Ga13C2 (11-20) surface (R-3m, rhombohedral), 7.6 Å film by DFT (PBEsol) -> DOS within ~0.2 eV of E_F 0.275 states/eV per atom
MnP-type ZrTe (001) surface, 7.0 Å film by DFT (PBE) -> DOS within ~0.2 eV of E_F 0.910 states/eV per atom
fcc Cu (111) surface, 16.5 Å film by DFT (LDA) -> DOS within ~0.2 eV of E_F 0.307 states/eV per atom
1T-LiTiS2 (10-10) surface (P-3m1, trigonal), 8.8 Å film by DFT (PBEsol) -> DOS within ~0.2 eV of E_F 0.446 states/eV per atom
MnNi2Si, (110) film, about 8 Å thick by DFT (PBE) -> DOS within ~0.2 eV of E_F 0.606 states/eV per atom, DOS spin polarization near E_F -8.99 %, max. atomic spin moment m_s 3.791 μ_B
CoCuSi4 (R-3m) by DFT (PBEsol) -> DOS within ~0.2 eV of E_F 0.274 states/eV per atom
CdI2-type FeBr2 (P-3m1, trigonal), two-dimensional structure, 3 layers by DFT (LDA) -> DOS within ~0.2 eV of E_F 0.873 states/eV per atom, DOS spin polarization near E_F -99.98 %, max. atomic spin moment m_s 3.411 μ_B
IrCo (C2/m, monoclinic) by RPBE -> DOS within ~0.2 eV of E_F 1.266 states/eV per atom, average Fermi velocity 3.559 10⁵ m/s, DOS spin polarization near E_F -12.12 %, max. atomic spin moment m_s 1.117 μ_B
Nb2CO (P-6m2, hexagonal) by DFT (PBE) -> DOS within ~0.2 eV of E_F 0.124 states/eV per atom, modulus of rigidity (Hill average) 162.6 GPa, VRH-averaged elastic modulus E 405.4 GPa, elastic constant C11 470.3 GPa, elastic constant C12 190.5 GPa, elastic constant C13 123.9 GPa
TiV3O8 (010) surface (Immm, orthorhombic), 9.7 Å film by DFT (PBEsol) -> DOS within ~0.2 eV of E_F 0.294 states/eV per atom, DOS spin polarization near E_F 97.56 %, max. atomic spin moment m_s 1.640 μ_B
TaZrCN (P4/mmm, tetragonal) by DFT (PBE) -> DOS within ~0.2 eV of E_F 0.321 states/eV per atom, average Fermi velocity 8.887 10⁵ m/s
PtNiGe2, (010) film, about 11 Å thick (on the ordered crystal's own axes), with Al for the outermost Ge by DFT (PBE) (remark: doubtful) -> DOS within ~0.2 eV of E_F 0.419 states/eV per atom
Sn2SSe2Te (Pm), sheet, 2 layers by DFT (PBEsol) -> DOS within ~0.2 eV of E_F 0.127 states/eV per atom
Rh3Al (P6_3/mmc, hexagonal) by DFT (LDA) -> DOS within ~0.2 eV of E_F 0.840 states/eV per atom
Na6ZnSn2 (010) surface (C2/m, monoclinic), 10.9 Å film by DFT (LDA) -> DOS within ~0.2 eV of E_F 0.179 states/eV per atom
Ta2GaC MAX phase (P63/mmc) by DFT (PBEsol) -> DOS within ~0.2 eV of E_F 0.372 states/eV per atom
CoFe (Cmmm, orthorhombic) by DFT (PBE) -> DOS within ~0.2 eV of E_F 0.811 states/eV per atom, average Fermi velocity 3.825 10⁵ m/s, DOS spin polarization near E_F -63.37 %, max. atomic spin moment m_s 2.588 μ_B [experiment: CoFe (CuZn type, Pm-3m): ordered moment 3 μB (for Fe, ordered state)]
Co (Fm-3m), (110) surface, 11.0 Å film by DFT (PBE) -> DOS within ~0.2 eV of E_F 1.138 states/eV per atom, DOS spin polarization near E_F -72.29 %, max. atomic spin moment m_s 1.897 μ_B
Mg2Ag (001) surface (I4/mmm, tetragonal), 20.2 Å film by DFT (PBEsol) (remark: doubtful: the k-mesh, or the interpolation on it, may be too coarse) -> DOS within ~0.2 eV of E_F 0.284 states/eV per atom
hcp Ag (10-10) surface, 4.9 Å film by WC (remark: doubtful) -> DOS within ~0.2 eV of E_F 0.256 states/eV per atom
FeNi2 (110) surface (I4/mmm, tetragonal), 8.9 Å film by DFT (LDA) -> DOS within ~0.2 eV of E_F 1.025 states/eV per atom, max. atomic spin moment m_s 2.949 μ_B
CsCl-type CoSi by DFT (PBE) -> DOS within ~0.2 eV of E_F 0.830 states/eV per atom, average Fermi velocity 2.490 10⁵ m/s, DOS spin polarization near E_F -57.83 %, max. atomic spin moment m_s 0.603 μ_B
Ta2Si (I4/mcm), (101) surface, 9.8 Å film by DFT (PBEsol) -> DOS within ~0.2 eV of E_F 0.821 states/eV per atom
AlB2-type ZrB2 (11-20) surface, 9.4 Å film by DFT (r2SCAN) (remark: doubtful: the k-mesh, or the interpolation on it, may be too coarse) -> DOS within ~0.2 eV of E_F 0.397 states/eV per atom